Simulation summary

Formula, Case, Method, Remark, Enthalpy at 298 K relative to the separated reactants [kJ/mol]
product complex of the gas-phase ligand exchange Ta((CH3)3CN)(N(CH3)2)3 + AlH(CH3)2 → TaH((CH3)3CN)(N(CH3)2)2 + Al(N(CH3)2)(CH3)2, singlet spin state, PBE0-D3(BJ)//ωB97X-D3(BJ), not checked against measurements, -182.3
product complex of the gas-phase protolysis TaH2Cp2I + HI → TaHCp2I2 + H2, singlet spin state, ωB97M-V//ωB97X-D3(BJ), not checked against measurements, -70.5
an intermediate of the gas-phase oxidative addition Ni(CO)3 + HBr → NiHBr(CO)3, "singlet, with both the old and the new bonds", r2SCAN-D4//ωB97X-D3(BJ), not checked against measurements, -22.7
association complex formed by Hf(CH3O)2(CH3)2 and Al(CH3)3 in the gas phase before they exchange ligands to yield Hf(CH3O)(CH3)3 and Al(CH3O)(CH3)2, singlet spin state, PW6B95-D3(BJ)//ωB97X-D3(BJ), not checked against measurements, -84.9
an intermediate of the gas-phase ligand exchange PtH(CH3)(CO)2 + SiH4 → PtH2(CO)2 + SiH3CH3, "singlet, whose only reacting bonds are the old Pt-C and the new Pt-H", ωB97M-V//ωB97X-D3(BJ), not checked against measurements, 2.7
product complex of the gas-phase ligand exchange MoO2(acac)2 + SiH(CH3)3 → MoH(O)2(acac) + Si(CH3)3(OC(CH3)(CHC(CH3)(O))), singlet; acac: acetylacetonate, PW6B95-D3(BJ)//ωB97X-D3(BJ), not checked against measurements, -0.3
intermediate of the gas-phase oxidative addition Rh(hfac)(CO) + CH4 → RhH(hfac)(CH3)(CO), "singlet, with both the old and the new bonds; hfac: hexafluoroacetylacetonate", r2SCAN-D4//ωB97X-D3(BJ), not checked against measurements, -74.9
reactant complex of the gas-phase abstraction Cu(Me-amd) + OH → Cu(CH3NC(CH3)NCH2) + H2O, "doublet; Me-amd: N,N'-dimethylacetamidinate", ωB97M-V//ωB97X-D3(BJ), not checked against measurements, -279.3